Computed values

According to BEEF-vdW, Sc4In3N7 [R3m, No. 160] has an electron effective mass m* of 0.54 mₑ.
At the r²SCAN level, ordered Cd0.75Zn0.25S0.5Te0.5 [R3m, No. 160] shows an electron effective mass m* of 0.12 mₑ.
At the SCAN level, AlGeO3 [P-31m] shows an electron effective mass m* of 0.42 mₑ.
According to PBEsol, KGeH3 [R3m, No. 160] (remark: doubtful) has an electron effective mass m* of 0.59 mₑ.